{"formula": "a-InGaZnO (In:Ga:Zn = 1:3:2)", "case": "H atom (neighbours Ga at 1.56 Å (which has 3 O), Ga at 1.95 Å (3 O); nearest O at 2.52 and 2.66 Å) at an O vacancy holding one H (charge 0; as H on metal; the missing O was bonded to 2 Ga and 1 Zn; nearest metals Ga at 1.7 Å, Zn at 1.9 Å, Ga at 1.9 Å, Ga at 2.9 Å and Zn at 3.5 Å)", "xc": "HSE06 on r²SCAN geometries", "remark": "a learned potential made the glass; this form is never the stable one in HSE06", "net s spin on the atom (in its PAW sphere) [electrons]": 0.026}
{"formula": "a-InGaZnO₄ cooled at a rate of 270 × 10¹² K/s", "case": "Zn atom (neighbours O at 1.82, 1.90 and 2.18 Å; nearest metal Ga at 2.75 Å; 1.68 Å from the defect) at an O vacancy (charge +1; the missing O was bonded to 1 In, 1 Ga and 1 Zn; nearest metals Zn at 1.7 Å, Ga at 2.1 Å, In at 2.5 Å, Ga at 3.2 Å and Ga at 3.5 Å)", "xc": "HSE06 on r²SCAN geometries", "remark": "a learned potential made the glass; this form is never the stable one in HSE06", "net s spin on the atom (in its PAW sphere) [electrons]": 0.028, "net p spin on the atom (in its PAW sphere) [electrons]": 0.045, "net d spin on the atom (in its PAW sphere) [electrons]": 0.016}
{"formula": "amorphous In-Ga-Zn oxide (In:Ga:Zn = 1:2:1)", "case": "H atom (no metal; nearest O at 2.42 and 2.93 Å; H at 0.748 Å) at an O vacancy holding two H (charge +1; as H2; the missing O was bonded to 1 In, 1 Ga and 1 Zn; nearest metals Ga at 2.0 Å, Zn at 2.0 Å, In at 2.9 Å, Ga at 3.1 Å and Ga at 3.2 Å)", "xc": "HSE06 on r²SCAN geometries", "remark": "a learned potential made the glass; this form is never the stable one in HSE06", "net s spin on the atom (in its PAW sphere) [electrons]": 0.001}
{"formula": "amorphous In-Ga-Zn oxide (In:Ga:Zn = 1:1:2)", "case": "Ga atom (neighbours O at 1.82, 1.85 and 1.86 Å; nearest metal Ga at 3.04 Å; 1.89 Å from the defect) with the most spin in its sphere at an O vacancy holding one H (charge 0; as H on metal; the missing O was bonded to 2 Ga and 1 Zn; nearest metals Ga at 1.9 Å, Zn at 2.5 Å, Ga at 2.7 Å, Zn at 3.1 Å and Zn at 3.2 Å)", "xc": "r2SCAN meta-GGA", "remark": "a learned potential made the glass; this form is never the stable one in HSE06", "net s spin on the atom (in its PAW sphere) [electrons]": 0.108, "net p spin on the atom (in its PAW sphere) [electrons]": 0.115, "net d spin on the atom (in its PAW sphere) [electrons]": 0.004}
{"formula": "a-InGaZnO (In:Ga:Zn = 1:3:6)", "case": "Zn atom (neighbours O at 1.89, 1.95, 1.97 and 1.99 Å; nearest metal In at 2.88 Å; 6.0 Å from the defect) at an O vacancy holding one H (charge 0; as H on metal; the missing O was bonded to 1 Ga and 3 Zn; nearest metals Zn at 1.5 Å, Ga at 2.1 Å, Zn at 2.6 Å, Zn at 3.1 Å and Ga at 3.2 Å)", "xc": "r2SCAN meta-GGA", "remark": "a learned potential made the glass; this form is never the stable one in HSE06", "net s spin on the atom (in its PAW sphere) [electrons]": 0.002, "net p spin on the atom (in its PAW sphere) [electrons]": 0.003, "net d spin on the atom (in its PAW sphere) [electrons]": 0.002}
{"formula": "a-InGaZnO (In:Ga:Zn = 2:1:1)", "case": "In atom (neighbours O at 2.08, 2.08, 2.18, 2.18 and 2.55 Å; nearest metal Zn at 3.18 Å; 4.01 Å from the defect) at an O vacancy (charge +1; the missing O was bonded to 3 In and 1 Ga; nearest metals In at 1.9 Å, In at 2.0 Å, Ga at 2.4 Å, In at 2.8 Å and Zn at 3.3 Å)", "xc": "LAK on r²SCAN geometries", "remark": "a learned potential made the glass; it may ionize in a larger cell; this form is never the stable one in HSE06", "net s spin on the atom (in its PAW sphere) [electrons]": 0.003, "net p spin on the atom (in its PAW sphere) [electrons]": 0.001, "net d spin on the atom (in its PAW sphere) [electrons]": 0.000}
{"formula": "a-InZnO (In:Zn = 1:1)", "case": "O atom (neighbours Zn at 1.87 Å (which has 4 O), In at 2.08 Å (6 O), In at 2.20 Å (6 O); 2.63 Å from the defect) at an O vacancy (charge +1; the missing O was bonded to 1 In and 3 Zn; nearest metals In at 1.8 Å, Zn at 1.9 Å, Zn at 2.2 Å, Zn at 2.6 Å and Zn at 3.3 Å)", "xc": "HSE06 on r²SCAN geometries", "remark": "a learned potential made the glass; it may ionize in a larger cell; this form is never the stable one in HSE06", "net s spin on the atom (in its PAW sphere) [electrons]": 0.006, "net p spin on the atom (in its PAW sphere) [electrons]": 0.053}
{"formula": "a-GaZnO (Ga:Zn = 1:2)", "case": "H atom (neighbours Zn at 1.68 Å (which has 3 O), Zn at 1.85 Å (4 O); nearest O at 2.51 and 2.54 Å) with the most spin in its sphere at interstitial H (charge 0; as H on metal; nearest metals Zn at 1.7 Å, Zn at 1.9 Å, Ga at 2.9 Å, Zn at 3.6 Å and Ga at 3.7 Å)", "xc": "LAK on r²SCAN geometries", "remark": "a learned potential made the glass; the structure isn't a minimum in HSE06; this form is never the stable one in HSE06", "net s spin on the atom (in its PAW sphere) [electrons]": 0.165}
{"formula": "a-InGaZnO (In:Ga:Zn = 3:1:1)", "case": "In atom (neighbours O at 2.06, 2.09, 2.14, 2.21 and 2.35 Å; nearest metal Ga at 2.92 Å; 2.71 Å from the defect) at an O vacancy (charge +1; the missing O was bonded to 3 In and 1 Zn; nearest metals In at 2.1 Å, In at 2.3 Å, Zn at 2.6 Å, In at 2.7 Å and Zn at 2.9 Å)", "xc": "LAK on r²SCAN geometries", "remark": "a learned potential made the glass; it may ionize in a larger cell; this form is never the stable one in HSE06", "net s spin on the atom (in its PAW sphere) [electrons]": 0.007, "net p spin on the atom (in its PAW sphere) [electrons]": 0.000, "net d spin on the atom (in its PAW sphere) [electrons]": 0.001}
{"formula": "a-GaZnO (Ga:Zn = 2:1)", "case": "O atom (neighbours Ga at 1.84 Å (which has 4 O), Ga at 1.86 Å (3 O), Zn at 1.95 Å (4 O); 3.28 Å from the defect) at an O vacancy (charge +1; the missing O was bonded to 2 Ga and 1 Zn; nearest metals Ga at 1.9 Å, Zn at 2.0 Å, Ga at 2.2 Å, Ga at 3.2 Å and Ga at 3.5 Å)", "xc": "LAK on r²SCAN geometries", "remark": "a learned potential made the glass; this form is never the stable one in HSE06", "net s spin on the atom (in its PAW sphere) [electrons]": 0.005, "net p spin on the atom (in its PAW sphere) [electrons]": 0.046}
{"formula": "a-InZnO (In:Zn = 1:5)", "case": "H atom (neighbours Zn at 1.67 Å (which has 4 O), Zn at 1.73 Å (4 O); nearest O at 2.18 and 2.38 Å) with the most spin in its sphere at interstitial H (charge 0; as H on metal; nearest metals Zn at 1.7 Å, Zn at 1.7 Å, Zn at 2.6 Å, Zn at 2.8 Å and Zn at 2.9 Å)", "xc": "HSE06 on r²SCAN geometries", "remark": "a learned potential made the glass; this form is never the stable one in HSE06", "net s spin on the atom (in its PAW sphere) [electrons]": 0.205}
{"formula": "a-GaZnO (Ga:Zn = 1:1)", "case": "Ga atom (neighbours O at 1.88, 1.88 and 1.89 Å; nearest metal Zn at 2.94 Å; 1.81 Å from the defect) with the most spin in its sphere at an O vacancy (charge +1; the missing O was bonded to 2 Ga and 1 Zn; nearest metals Ga at 1.8 Å, Zn at 2.5 Å, Ga at 2.7 Å, Zn at 3.6 Å and Ga at 3.7 Å)", "xc": "LAK on r²SCAN geometries", "remark": "a learned potential made the glass; this form is never the stable one in HSE06", "net s spin on the atom (in its PAW sphere) [electrons]": 0.178, "net p spin on the atom (in its PAW sphere) [electrons]": 0.125, "net d spin on the atom (in its PAW sphere) [electrons]": -0.003}
{"formula": "a-InGaZnO (In:Ga:Zn = 3:2:1)", "case": "In atom (neighbours O at 2.14, 2.14, 2.19, 2.19, 2.25 and 2.29 Å; nearest metal Ga at 3.20 Å; 4.66 Å from the defect) at an O vacancy (charge +1; the missing O was bonded to 1 In and 2 Ga; nearest metals Ga at 1.8 Å, Ga at 2.1 Å, In at 2.6 Å, Ga at 3.3 Å and Zn at 3.6 Å)", "xc": "HSE06 on r²SCAN geometries", "remark": "a learned potential made the glass; it may ionize in a larger cell; this form is never the stable one in HSE06", "net s spin on the atom (in its PAW sphere) [electrons]": 0.004, "net p spin on the atom (in its PAW sphere) [electrons]": 0.001, "net d spin on the atom (in its PAW sphere) [electrons]": 0.000}
{"formula": "amorphous Ga-Zn oxide (Ga:Zn = 5:1)", "case": "Ga atom (neighbours O at 1.86, 1.87, 1.88 and 1.89 Å; nearest metal Ga at 3.00 Å; 2.06 Å from the defect) at an O vacancy (charge +1; the missing O was bonded to 3 Ga; nearest metals Ga at 1.7 Å, Ga at 1.9 Å, Ga at 2.1 Å, Ga at 2.8 Å and Zn at 3.1 Å)", "xc": "LAK on r²SCAN geometries", "remark": "a learned potential made the glass; this form is never the stable one in HSE06", "net s spin on the atom (in its PAW sphere) [electrons]": 0.001, "net p spin on the atom (in its PAW sphere) [electrons]": 0.000, "net d spin on the atom (in its PAW sphere) [electrons]": 0.003}
{"formula": "a-InGaZnO (In:Ga:Zn = 5:1:6)", "case": "In atom (neighbours O at 2.09, 2.13, 2.19, 2.29, 2.45 and 2.54 Å; nearest metal Zn at 2.98 Å; 5.24 Å from the defect) at an O vacancy (charge +1; the missing O was bonded to 1 In and 3 Zn; nearest metals In at 2.0 Å, Zn at 2.4 Å, Zn at 2.5 Å, Zn at 2.7 Å and Zn at 3.7 Å)", "xc": "LAK on r²SCAN geometries", "remark": "a learned potential made the glass; this form is never the stable one in HSE06", "net s spin on the atom (in its PAW sphere) [electrons]": 0.001, "net p spin on the atom (in its PAW sphere) [electrons]": 0.001, "net d spin on the atom (in its PAW sphere) [electrons]": 0.000}
{"formula": "a-InGaZnO (In:Ga:Zn = 2:1:3)", "case": "Zn atom (neighbours O at 1.85, 1.93 and 1.99 Å; nearest metal Zn at 2.96 Å; 1.96 Å from the defect) at an O vacancy (charge +1; the missing O was bonded to 1 Ga and 2 Zn; nearest metals Ga at 1.7 Å, Zn at 2.0 Å, Zn at 2.1 Å, Zn at 3.0 Å and Ga at 3.5 Å)", "xc": "LAK on r²SCAN geometries", "remark": "a learned potential made the glass; this form is never the stable one in HSE06", "net s spin on the atom (in its PAW sphere) [electrons]": 0.007, "net p spin on the atom (in its PAW sphere) [electrons]": 0.015, "net d spin on the atom (in its PAW sphere) [electrons]": 0.010}